r²SCAN+rVV10 predicts that MoO2Cl2 adsorbed on a full inhibitor layer of aniline (bound by aniline + OH* → C6H6N* + H2O; 2.7 per nm²), less one molecule per cell, on amorphous MoO3 slab with a surface OH density of 4.1 per nm², modeling the native oxide on molybdenum (simulation cell cross-section 1.46 nm²) (remark: not checked against measurements; a structure isn't fully relaxed; one patch of a glass that a learned potential made) has an adsorption energy for molecular (undissociated) adsorption, negative if favorable of -1.09 eV.
r²SCAN+rVV10 predicts that WCl5 adsorbed on a full inhibitor layer of butanethiol (bound by BuSH → C4H9* + S* + ½ H2; 2.7 per nm²) on W (110), bare (simulation cell cross-section 1.48 nm²) (remark: not checked against measurements; it binds more strongly between the inhibitors; the adsorbed precursor is ionized, so this holds only at about one per cell) has an adsorption energy for molecular (undissociated) adsorption, negative if favorable of -1.54 eV.
rev-vdW-DF2//r²SCAN+rVV10 predicts that RuO4 adsorbed on a full inhibitor layer of octylphosphonic acid (bound by OctPO3H2 + OH* → PC8H18O3* + H2O; 4.1 per nm²) on non-crystalline SiO2 with 4.1 surface OH groups per square nanometer (simulation cell cross-section 1.45 nm²) (remark: not checked against measurements; one patch of a glass that a learned potential made; the slab has a lower form) has an adsorption energy for molecular (undissociated) adsorption, negative if favorable of -0.51 eV.
optB88-vdW//r²SCAN+rVV10 predicts that trichloro(propyl)silane adsorbed on Mo (110), bare (simulation cell cross-section 1.12 nm²) (remark: not checked against measurements) has an adsorption energy for molecular (undissociated) adsorption, negative if favorable of -0.97 eV.
r²SCAN+rVV10 gives 1,2-ethanedithiol adsorbed on clean (100)-oriented TiN surface (simulation cell cross-section 1.16 nm²) (remark: not checked against measurements; its electronic state is in doubt) an adsorption energy for molecular (undissociated) adsorption, negative if favorable of -1.22 eV.
r²SCAN+rVV10 predicts that MoO2Br2 adsorbed on a full inhibitor layer of acetylacetone (enol) (bound by Hacac + NH2* → C5H7O2* + NH3; 3.4 per nm²) on amorphous Si3N4 surface with 4.3 NH2 nm⁻² and 4.3 NH nm⁻² (simulation cell cross-section 1.16 nm²) (remark: not checked against measurements; one patch of a glass that a learned potential made; the slab has a lower form) has an adsorption energy for molecular (undissociated) adsorption, negative if favorable of -1.00 eV.
rev-vdW-DF2//r²SCAN+rVV10 gives methoxo(methyl)bis(methylcyclopentadienyl)hafnium adsorbed on a full inhibitor layer of 3-hexyne (bound by hexyne → C6H9* + ½ H2; 2.7 per nm²), less one molecule per cell, on Cu (111), bare (simulation cell cross-section 1.48 nm²) (remark: not checked against measurements) an adsorption energy for molecular (undissociated) adsorption, negative if favorable of -0.84 eV.
r²SCAN+rVV10 predicts that MoCl5 adsorbed on a full inhibitor layer of butanethiol (bound by BuSH + OH* → C4H9S* + H2O; 3.0 per nm²) on hydroxylated m-ZrO2(-111), bridging OH coverage 4.5 nm⁻² (simulation cell cross-section 1.33 nm²) (remark: not checked against measurements) has an adsorption energy for molecular (undissociated) adsorption, negative if favorable of -2.35 eV.
optB88-vdW//r²SCAN+rVV10 gives p-toluidine adsorbed on bare Ru(0001) (1.01 nm² cell) (remark: not checked against measurements) an adsorption energy for molecular (undissociated) adsorption, negative if favorable of -2.86 eV.
r²SCAN+rVV10 gives MoOF4 adsorbed on a full inhibitor layer of bis(dimethylamino)dimethylsilane (bound by SiMe2(NMe2)2 + H* → SiC4H12N* + C2H7N; 1.8 per nm²) on amorphous Al2O3 with 7.2 OH per nm² (1.11 nm² cell) (remark: not checked against measurements; includes a rearrangement of the surface; one patch of a glass that a learned potential made; the slab has a lower form) an adsorption energy for molecular (undissociated) adsorption, negative if favorable of -1.44 eV.
rev-vdW-DF2//r²SCAN+rVV10 predicts that (tert-butyl)phosphine adsorbed on (110) face of silicon in which every outermost atom carries one hydrogen atom (simulation cell cross-section 1.25 nm²) (remark: not checked against measurements) has an adsorption energy for molecular (undissociated) adsorption, negative if favorable of -0.31 eV.
r²SCAN+rVV10 predicts that tricarbonyl(trimethylenemethane)ruthenium adsorbed on a full inhibitor layer of aniline (bound by aniline + OH* → C6H6N* + H2O; 2.7 per nm²), less one molecule per cell, on non-crystalline TiO2 with 4.1 surface OH groups per square nanometer (simulation cell cross-section 1.46 nm²) (remark: not checked against measurements; one patch of a glass that a learned potential made) has an adsorption energy for molecular (undissociated) adsorption, negative if favorable of -0.77 eV.
optB88-vdW//r²SCAN+rVV10 gives acetylacetone (enol) adsorbed on wz-CoO(0001) with 5.7 bridging OH nm⁻², as a model of the native oxide on cobalt (simulation cell cross-section 1.40 nm²) (remark: not checked against measurements; this method nearly closes the oxide's gap) an adsorption energy for molecular (undissociated) adsorption, negative if favorable of -0.80 eV.
r²SCAN+rVV10 gives tricarbonyl(trimethylenemethane)ruthenium adsorbed on Co (0001), bare (simulation cell cross-section 0.84 nm²) (remark: the adsorbed molecule has a nearly broken bond) an adsorption energy for molecular (undissociated) adsorption, negative if favorable of -3.01 eV.
rev-vdW-DF2//r²SCAN+rVV10 gives MoO2Br2 adsorbed on non-crystalline Ta2O5 with 4.7 surface OH groups per square nanometer (simulation cell cross-section 1.27 nm²) (remark: not checked against measurements; includes a surface proton's move; one patch of a glass that a learned potential made; the slab has a lower form) an adsorption energy for molecular (undissociated) adsorption, negative if favorable of -1.35 eV.
ωB97M-V//r²SCAN+rVV10 predicts that trichloro(propyl)silane adsorbed on amorphous HfO2 with 6.7 OH per nm² (1.19 nm² cell) (remark: not checked against measurements; includes a rearrangement of the surface; one patch of a glass that a learned potential made) has an adsorption energy for molecular (undissociated) adsorption, negative if favorable of -1.02 eV.